Task: estimate the rev-vdW-DF2//r²SCAN+rVV10 result for AsH3 on α-cristobalite SiO2(101) with 4.9 single silanols per nm² (0.61 intact molecules per nm²) (remark: the same calculation in r2SCAN+rVV10 missed its lab check).
Answer: adsorption energy (negative if bound) -0.26 eV